First-principles data

Within PBEsol, CdZn4Se3Te2 (Imm2) is found to have a v_t (polycrystal) of 2.030 km/s and a Θ_D (elastic) of 229.5 K. Within PBEsol, Y3InO6 (R3) is found to have a v_t (polycrystal) of 3.247 km/s and a Θ_D (elastic) of 450.3 K. Within PBEsol, Ba2Nb2O7 (C2/m) is found to have a v_t (polycrystal) of 1.891 km/s and a Θ_D (elastic) of 234.0 K. Cs2MgIBr3 (Immm) was studied in PET-OMAD-S (machine-learned potential), where its v_t (polycrystal) equals 1.316 km/s and its Θ_D (elastic) equals 129.7 K.